{"compound": "CuZn7", "space_group": "Fm-3m, No. 225", "method": "r²SCAN", "states at the Fermi level per eV per atom of its element (Cu 3d)": 0.11, "states at the Fermi level per eV per atom of its element (Zn 3d)": 0.011}
{"compound": "Ca2Au5Al3", "space_group": "Cmc21, No. 36", "method": "r²SCAN", "states at the Fermi level per eV per atom of its element (Ca 3d)": 0.35, "states at the Fermi level per eV per atom of its element (Au 5d)": 0.074, "states at the Fermi level per eV per atom of its element (Al 3p)": 0.51}
{"compound": "Zr10Sn3Sb3", "space_group": "P-62m", "method": "r²SCAN", "states at the Fermi level per eV per atom of its element (Zr 4d)": 0.86, "states at the Fermi level per eV per atom of its element (Sn 5s)": 0.010, "states at the Fermi level per eV per atom of its element (Sn 5p)": 0.070, "states at the Fermi level per eV per atom of its element (Sb 5s)": 0.012, "states at the Fermi level per eV per atom of its element (Sb 5p)": 0.061}
{"compound": "YMgNi17", "space_group": "R3m, No. 160", "method": "r²SCAN", "states at the Fermi level per eV per atom of its element (Y 4d)": 0.21, "states at the Fermi level per eV per atom of its element (Ni 3d)": 0.98}
{"compound": "U3Tl2Po6", "space_group": "C2/m, No. 12", "method": "r2SCAN+rVV10", "states at the Fermi level per eV per atom of its element (U 6d)": 0.20, "states at the Fermi level per eV per atom of its element (U 5f)": 1.20, "states at the Fermi level per eV per atom of its element (Tl 6s)": 0.001, "states at the Fermi level per eV per atom of its element (Tl 6p)": 0.032, "states at the Fermi level per eV per atom of its element (Po 6p)": 0.18}
{"compound": "Zr6AuZn5", "space_group": "Immm, No. 71", "method": "r²SCAN", "states at the Fermi level per eV per atom of its element (Zr 4d)": 1.00, "states at the Fermi level per eV per atom of its element (Au 5d)": 0.43, "states at the Fermi level per eV per atom of its element (Zn 3d)": 0.009}
{"compound": "Pd2PtSe6", "space_group": "C2/m", "method": "r2SCAN+rVV10", "states at the Fermi level per eV per atom of its element (Pd 4d)": 0.078, "states at the Fermi level per eV per atom of its element (Pt 5d)": 0.051, "states at the Fermi level per eV per atom of its element (Se 4p)": 0.13}
{"compound": "Fe2Ni7", "space_group": "P-31m, No. 162", "method": "r²SCAN", "states at the Fermi level per eV per atom of its element (Fe 3d)": 0.58, "states at the Fermi level per eV per atom of its element (Ni 3d)": 0.72}